{"formula": "TiMnFePt", "sg": "No. 216", "case": "+2.25% (001) biaxial strain", "xc": "PBEsol+DMFT", "max. long-lived d moment (PM state) [μ_B]": 3.586, "largest instantaneous d-shell magnetic moment [μ_B]": 3.735}
{"formula": "ScTiCoZn", "sg": "No. 99", "case": "lattice fixed to that of ScZrCoZn", "xc": "PBEsol+DMFT", "max. long-lived d moment (PM state) [μ_B]": 0.481, "largest instantaneous d-shell magnetic moment [μ_B]": 1.690, "quasiparticle mass enhancement 1/Z": 1.463}
{"formula": "Mn2Co3Sn", "sg": "No. 164", "case": "lattice fixed to that of Mn2Co3Ge", "xc": "PBEsol+DMFT", "max. long-lived d moment (PM state) [μ_B]": 3.286, "largest instantaneous d-shell magnetic moment [μ_B]": 3.491}
{"formula": "TiTaNiGa5", "sg": "P4/mmm", "xc": "PBEsol+DMFT", "max. long-lived d moment (PM state) [μ_B]": 0.290, "largest instantaneous d-shell magnetic moment [μ_B]": 1.660, "quasiparticle mass enhancement 1/Z": 1.422}
{"formula": "FeZrPb", "sg": "No. 46", "xc": "PBEsol+DMFT", "max. long-lived d moment (PM state) [μ_B]": 0.469, "largest instantaneous d-shell magnetic moment [μ_B]": 1.831, "quasiparticle mass enhancement 1/Z": 1.434}
{"formula": "Sc2ZrPd", "sg": "No. 123", "case": "-1% (001) biaxial strain", "xc": "PBEsol+DMFT", "max. long-lived d moment (PM state) [μ_B]": 0.021, "largest instantaneous d-shell magnetic moment [μ_B]": 0.739, "quasiparticle mass enhancement 1/Z": 1.001}
{"formula": "Mn2Ga5", "sg": "No. 127", "xc": "PBEsol+DMFT", "max. long-lived d moment (PM state) [μ_B]": 2.214, "largest instantaneous d-shell magnetic moment [μ_B]": 2.782}
{"formula": "Co2AuCu2In", "sg": "No. 156", "xc": "PBEsol+DMFT", "max. long-lived d moment (PM state) [μ_B]": 0.770, "largest instantaneous d-shell magnetic moment [μ_B]": 1.540, "quasiparticle mass enhancement 1/Z": 2.429}
{"formula": "FeIr4", "sg": "No. 12", "case": "-1% (001) biaxial strain", "xc": "PBEsol+DMFT", "max. long-lived d moment (PM state) [μ_B]": 1.170, "largest instantaneous d-shell magnetic moment [μ_B]": 2.139, "quasiparticle mass enhancement 1/Z": 1.666}
{"formula": "cobalt monoboride", "sg": "No. 62", "case": "-0.75% (100) biaxial strain", "xc": "PBEsol+DMFT", "max. long-lived d moment (PM state) [μ_B]": 0.057, "largest instantaneous d-shell magnetic moment [μ_B]": 1.403, "quasiparticle mass enhancement 1/Z": 1.281}
{"formula": "nickel sesquioxide", "sg": "No. 166", "case": "under an applied pressure of 4.5 GPa", "xc": "PBEsol+DMFT", "max. long-lived d moment (PM state) [μ_B]": 0.279, "largest instantaneous d-shell magnetic moment [μ_B]": 1.282, "quasiparticle mass enhancement 1/Z": 1.572}
{"formula": "TiCo5", "sg": "No. 8", "case": "+0.75% (010) biaxial strain", "xc": "PBEsol+DMFT", "max. long-lived d moment (PM state) [μ_B]": 0.512, "largest instantaneous d-shell magnetic moment [μ_B]": 1.628, "quasiparticle mass enhancement 1/Z": 1.769}